{"compound": "monoclinic CuAuSi2", "space_group": "P2/m", "system": "neutral Au antisite on the Si site, 32-atom simulation cell", "method": "vdW-DF2", "electronic density of states near the Fermi level (within about 0.4 eV) [states/eV per atom]": 0.225}
{"compound": "tetragonal SnInZr2", "space_group": "P4/mmm", "system": "Cd at the In position, sublattice concentration 1/8", "method": "LDA", "electronic density of states near the Fermi level (within about 0.4 eV) [states/eV per atom]": 0.601}
{"compound": "rhombohedral LaVO3 (lanthanum vanadium trioxide)", "space_group": "R-3c", "method": "HSE06", "remark": "not the ground state", "electronic density of states near the Fermi level (within about 0.4 eV) [states/eV per atom]": 0.001, "maximum spin magnetic moment on a single atom [μB]": 1.631, "experimental value": "LaVO3 (phase not stated): ordered moment = 1.31 μB (for V, 4.2 K)"}
{"compound": "HfPdNiAl", "space_group": "P-3m1", "system": "neutral Pd-on-Hf antisite, 32-atom cell", "method": "rev-vdW-DF2", "electronic density of states near the Fermi level (within about 0.4 eV) [states/eV per atom]": 0.551}
{"compound": "tetragonal Pd5LaCaP2", "space_group": "P4/mmm", "system": "Sr at the La position, sublattice concentration 1/4", "method": "HSE06", "electronic density of states near the Fermi level (within about 0.4 eV) [states/eV per atom]": 0.192}
{"compound": "tetragonal ZnAg5Mg", "space_group": "P4/mmm", "system": "neutral Mg interstitial, 28-atom simulation cell", "method": "SCAN", "electronic density of states near the Fermi level (within about 0.4 eV) [states/eV per atom]": 0.285}
{"compound": "orthorhombic Mo5Ti2Ta", "space_group": "Fmmm", "method": "HSE06", "electronic density of states near the Fermi level (within about 0.4 eV) [states/eV per atom]": 0.787}
{"compound": "Mg2Pd5Al", "space_group": "Pbam", "system": "Pb substituting for Mg, 1 in 8", "method": "HSEsol", "electronic density of states near the Fermi level (within about 0.4 eV) [states/eV per atom]": 0.182}